a-InGaZnO₄ model prepared by cooling at 270 K/ps, O atom (bonded to 1 In, 2 Ga and 1 Zn; 3.05 Å from the defect) at an O vacancy with one H 2.7 Å away (charge -1; as H on metal; the missing O was bonded to 1 In, 1 Ga and 1 Zn; the metals nearest to the vacant site are In at 1.3 Å, Ga at 1.6 Å, Zn at 2.7 Å, In at 3.1 Å and Ga at 3.4 Å) / HSE06 on r2SCAN geometries (remark: such values missed their lab check; a learned potential made the glass; metals trap two of the electrons, and in HSE06 such forms are almost never as stable as charge +1; the sign means little, as η is near 1) / ¹⁷O quadrupolar coupling constant C_Q: -2.60 MHz
amorphous indium-gallium oxide (2:1 In:Ga), O atom (bonded to 2 In and 1 Ga; 3.87 Å from the defect) at an O vacancy holding one H (charge -1; as H on metal; the missing O was bonded to 2 In and 2 Ga; nearest metals In at 1.9 Å, Ga at 2.1 Å, In at 2.2 Å, Ga at 2.3 Å and Ga at 3.4 Å) / HSE06 on r2SCAN geometries (remark: such values missed their lab check; a learned potential made the glass; it may ionize in a larger cell; metals trap two of the electrons, and in HSE06 such forms are almost never as stable as charge +1; includes a lasting rearrangement of the glass) / ¹⁷O quadrupolar coupling constant C_Q: 2.38 MHz
amorphous indium-gallium oxide (1:2 In:Ga), O atom (bonded to 2 In and 1 Ga; 3.38 Å from the defect) at an O vacancy holding two H (charge +2; as one H on metal and a hydroxyl; the missing O was bonded to 2 In and 1 Ga; nearest metals Ga at 1.9 Å, In at 2.3 Å, In at 2.4 Å, In at 3.4 Å and Ga at 3.5 Å) / HSE06 on r2SCAN geometries (remark: such values missed their lab check; a learned potential made the glass; includes a lasting rearrangement of the glass) / ¹⁷O quadrupolar coupling constant C_Q: 6.70 MHz
amorphous indium gallium zinc oxide with an atomic ratio of In:Ga:Zn = 1:4:1, O atom (bonded to 3 Ga at 1.85 to 1.88 Å), quenched sample no. 4, free of defects / LAK on r2SCAN geometries (remark: such values missed their lab check; a learned potential made the glass) / ¹⁷O quadrupolar coupling constant C_Q: 5.49 MHz
am-In₂O₃, O atom (bonded to 4 In; 3.02 Å from the defect) at interstitial H (charge -1; as a hydroxyl; nearest metals In at 2.3 Å, In at 2.7 Å, In at 2.7 Å, In at 2.8 Å and In at 3.1 Å) / LAK on r2SCAN geometries (remark: such values missed their lab check; a learned potential made the glass; it may ionize in a larger cell; metals trap two of the electrons, and in HSE06 such forms are almost never as stable as charge +1; includes a lasting rearrangement of the glass) / ¹⁷O quadrupolar coupling constant C_Q: 1.88 MHz
amorphous gallium-zinc oxide (1:5 Ga:Zn), O atom (bonded to 1 Ga and 3 Zn; 3.56 Å from the defect) at an O vacancy holding one H (charge -1; as H on metal; the missing O was bonded to 2 Ga and 1 Zn; nearest metals Ga at 1.4 Å, Ga at 1.6 Å, Zn at 1.7 Å, Zn at 3.2 Å and Zn at 3.3 Å) / HSE06 on r2SCAN geometries (remark: such values missed their lab check; a learned potential made the glass; it may ionize in a larger cell; metals trap two of the electrons, and in HSE06 such forms are almost never as stable as charge +1) / ¹⁷O quadrupolar coupling constant C_Q: 4.05 MHz
amorphous In-Zn oxide (In:Zn = 5:1), O atom (bonded to 4 In at 2.10 to 2.29 Å), defect-free, quenched sample 3 / r2SCAN with semicore states (remark: such values missed their lab check; a learned potential made the glass) / ¹⁷O quadrupolar coupling constant C_Q: 2.58 MHz
amorphous indium-zinc oxide (1:2 In:Zn), O atom (of a hydroxyl; neighbours Zn at 1.88 Å (which has 4 O), In at 2.13 Å (5 O); H at 1.016 Å; 1.02 Å from the defect) at interstitial H (charge +1; as a hydroxyl; nearest metals Zn at 2.3 Å, In at 2.7 Å, Zn at 2.8 Å, In at 2.9 Å and Zn at 3.0 Å) / DFT-r2SCAN (remark: such values missed their lab check; a learned potential made the glass; includes a lasting rearrangement of the glass; the sign means little, as η is near 1) / ¹⁷O quadrupolar coupling constant C_Q: -4.14 MHz / quadrupolar asymmetry: 0.91